1. cinnabar-type mercury(II) selenide, under +3.6% shear between [11-20] and [1-100]: GW (G₀W₀@HSE06) calculated minimum direct band gap 1.750 eV, 50th-percentile optical transition energy 4.540 eV [lab value: unstrained HgSe (F-43m): band gap 0.0 eV (zero-gap material)]
2. Sc3SbO3 (C2/m): DFT (PBEsol) formation enthalpy -2.83 eV/atom
3. cubic Sc3Ga (Pm-3m): DFT-LDA density of states within about 0.2 eV of the Fermi energy 1.600 states/eV per atom, Fermi velocity averaged over the Fermi surface 1.970 10⁵ m/s
4. monoclinic ordered GeSe0.25Te0.75 (Cm), -3.6% (001) biaxial strain: HSE06 hybrid DFT longest Se–neighbour distance in the first coordination sphere 2.803 Å, strain perpendicular to the (001) plane 7.219 %
5. Ag2Si3 (P-3m1): AM05 density of states within about 0.2 eV of the Fermi energy 0.301 states/eV per atom
6. monoclinic BaGeAs2O8 (C2/m), +1.6% (001) biaxial strain: LAK 50th-percentile optical transition energy 10.75 eV, E(ε) − E(0) 3.821 meV atom⁻¹, avg. in-plane stress (+ = tension) 2.922 GPa
7. CS2 (P42/mnm), at 2 GPa: r2SCAN0 calculated bandgap energy 4.25 eV
8. orthorhombic trifluorophosphine sulfide (PSF3) (Pmn2_1), pressure: 2 GPa: rev-vdW-DF2 conduction-band effective mass 0.63 m0